| Crystal | Space group | System | Method | Result |
|---|---|---|---|---|
| GaY2Ag | Fm-3m | on the lattice of MgY2Ag | LDA | DOS within ~0.2 eV of E_F 0.835 states/eV per atom; average band velocity magnitude at E_F 2.473 10⁵ m/s |
| TiNbSi4 | F222 | - | rev-vdW-DF2 | DOS within ~0.2 eV of E_F 0.268 states/eV per atom |
| Au2AgAl | P4/mmm | - | r²SCAN+D3(BJ) | DOS within ~0.2 eV of E_F 0.249 states/eV per atom |
| bcc potassium | - | -2% biaxial strain in the (001) plane | AM05 | DOS within ~0.2 eV of E_F 0.752 states/eV per atom; average band velocity magnitude at E_F 8.249 10⁵ m/s; strain energy 0.601 meV atom⁻¹; average in-plane stress (σ_xx + σ_yy)/2 (tensile > 0) -0.049 GPa |
| WRu2Zn | Fm-3m | at 10 GPa | r²SCAN-L | DOS within ~0.2 eV of E_F 0.134 states/eV per atom |
| SrAg2PbGe | Imm2 | on the lattice of SrAg2GaGe | r2SCAN | DOS within ~0.2 eV of E_F 0.292 states/eV per atom |
| MgMn4Sn | F-43m | - | LDA | DOS within ~0.2 eV of E_F 1.279 states/eV per atom |
| Ta2MoSi6 | C222 | - | r2SCAN | DOS within ~0.2 eV of E_F 0.278 states/eV per atom; G_VRH 158.0 GPa; Hill-averaged Young's modulus 376.2 GPa; Hill-averaged Poisson ratio 0.190; polycrystalline longitudinal sound velocity 7.093 km/s; transverse elastic wave velocity in the polycrystal 4.387 km/s |